Computed values

1. a regular C-C bond near the interface of SiO2 on the polar faces of 4H-SiC (model 4), 1.1 Å into the 4H-SiC from interface 1, the Si face, (0001), of 4H-SiC against SiO2: r²SCAN (remark: one site in one model; a metastable level in HSE06; the defect moves or rebonds away from this site; the same calculation in HSE06 missed its lab check) Fermi level above the 4H-SiC VBM at which charge states +2 and +1 have equal formation energy 0.67 eV